Computed values

Crystal; Symmetry; System; Theory; Remark; Result
PdNi2In; P4/mmm; -; v2-sregTM; -; "density of states within about 0.2 eV of the Fermi energy 0.783 states/eV per atom; ⟨v_F⟩ 2.968 10⁵ m/s; near-E_F spin polarization -63.01 %; highest spin moment of any atom 0.374 μ_B"
AlVNb2O8; Cm; ferromagnetic; PBEsol+U; -; net magnetization 0.17 μB/atom
LaSe2; P4/nmm; -; r²SCAN-L; doubtful: the cell isn't fully relaxed; density of states within about 0.2 eV of the Fermi energy 0.170 states/eV per atom
MoPd2Cu; I4/mmm; -; DFT-r2SCAN; -; E_form 0.07 eV/atom
Au2Ag6Bi; Immm; -; DFT-HSE06; -; average volume per atom 19.0 A^3/atom
YRu4Pb6; I-42m; on the lattice of YRu4Sn6; MS-B86bl; -; calculated energy gap 0.00 eV
Ag3BiSe4; Pc; -; DFT-PBEsol; -; average volume per atom 27.1 A^3/atom
SnBi2HfO6; R3; -; DFT-PBEsol; -; bulk elastic modulus 76 GPa
GeSc2S4; Cmme; -; DFT-PBEsol; doubtful: it relaxed to a cell whose proportions differ from the given one's by over 8%; E_form -1.40 eV/atom
SrMnSeO6; P312; -; MACE-MPA-0+D3(BJ) (machine-learned potential); -; lowest zone-centre optic mode frequency (negative when imaginary) 122.3 cm⁻¹
CaCoNiPb2; P42/mmc; -; DFT-HSE06; -; calculated energy gap 0.00 eV
CrCo2CuN; P4/mmm; lattice fixed to that of CrCo2PdN; BEEF-vdW; -; net magnetization 0.90 μB/atom